TiNbZn2 (P4/mmm), +1% uniaxial strain along [100] by HSE12 => lowest zone-centre optic mode frequency (negative when imaginary) 162.8 cm^-1